First-principles data

r²SCAN predicts that the (100) facet of Ta₂Nb₃WC₆ (C2/m) (9.4 Å thick film) has a theoretical band gap of 0.00 eV.